Simulation summary

crystal, space group, case, theory, result
Au2 Cu1(010) slab, Pnma, 4.0 Å thick layer, DFT (PBEsol), surface energy 1.33 J/m²
YCu3O4, Pm-3n, "neutral C interstitial, 32-atom cell", r2SCAN meta-GGA, largest shift of a host atom 1.113 Å
In1 N1 Ti2, R3̄m, -, r2SCAN meta-GGA, density of states within about 0.4 eV of the Fermi level 0.558 states/eV per atom
Ir1 Ni1 Si4(112̄0) slab, R3̄m, 5.9 Å thick layer, DFT (PBEsol), surface energy 1.56 J/m²